* 1T-ZrTe2 in P-3m1, #164: r2SCAN+D4 density 6.08 g/cm³, energy above competing phases -78 meV/atom, states at Fermi level 0.17 per eV per atom [lab value: density 6.38 g/cm³]
* MnPt3O7 in R-3, #148: r2SCAN+U+rVV10 density 9.18 g/cm³
* YNi2Br6 in P-31m, #162: r2SCAN+rVV10 density 4.82 g/cm³, energy above competing phases 120 meV/atom, cohesive energy 3.74 eV/atom, states at Fermi level 0.95 per eV per atom
* Zr5Ge3Si in P63/mcm: DFT (r2SCAN) density 6.86 g/cm³, energy above competing phases 41 meV/atom, cohesive energy 5.86 eV/atom, states at Fermi level 0.44 per eV per atom
* HgCdAl4O8 in F-43m, #216: DFT (r2SCAN) density 6.11 g/cm³, energy above competing phases 72 meV/atom, cohesive energy 5.29 eV/atom
* FeVO(AsO4) in C2/c: r2SCAN+U density 4.54 g/cm³
* Rb2AuBr4 in P2/m: r2SCAN+rVV10 density 4.63 g/cm³, energy above competing phases 40 meV/atom, cohesive energy 2.84 eV/atom
* Li4Ta5Os5Al2 in I-42m, #121: DFT-PBE density 13.31 g/cm³, energy above competing phases 194 meV/atom, cohesive energy 6.16 eV/atom, states at Fermi level 0.65 per eV per atom
* CsHSe in P4/nmm: DFT (r2SCAN) density 3.98 g/cm³, energy above competing phases 21 meV/atom, cohesive energy 2.69 eV/atom
* LiMn2Ge in Cmcm, #63: DFT-PBE density 5.95 g/cm³, energy above competing phases 123 meV/atom, cohesive energy 3.35 eV/atom, states at Fermi level 0.56 per eV per atom
* ScGe in Cmcm: DFT-PBE density 5.06 g/cm³, energy above competing phases -37 meV/atom, cohesive energy 4.76 eV/atom, states at Fermi level 0.52 per eV per atom
* Zr3Si2 in P4/mbm, #127: DFT-PBE density 5.85 g/cm³, energy above competing phases -30 meV/atom, cohesive energy 6.44 eV/atom, states at Fermi level 0.84 per eV per atom [lab value: density 5.9 g/cm³ (tetragonal, theoretical density)]